{"compound": "bare Ru(0001) vs. methylated a-SiO2 as a SiOCH model (2.8 nm⁻² Si-CH3, 1.4 nm⁻² OH)", "system": "initial uptake of bis(cyclopentadienyl)ruthenium after the inhibitor butanal (100 Pa; a layer with a one-molecule gap in each cell wherever it stays), precursor at 10 Pa", "method": "transition-state theory on optB88-vdW//r2SCAN+rVV10 (no better than guessing on published processes)", "remark": "r2SCAN+rVV10 missed its lab check on sticking probabilities; first steps on ideal surfaces, not a film's selectivity; one patch of a glass that a learned potential made; the slab may have a lower form; this approach missed its lab check on selectivity; uptake on Ru(0001) may be too high; uptake on SiOCH may be too low", "log10 of the uptake rate on Ru(0001) over that on SiOCH (150 °C)": 19.1, "log10 of the uptake rate on Ru(0001) over that on SiOCH (250 °C)": 15.3, "log10 of the uptake rate on Ru(0001) over that on SiOCH (350 °C)": 12.8}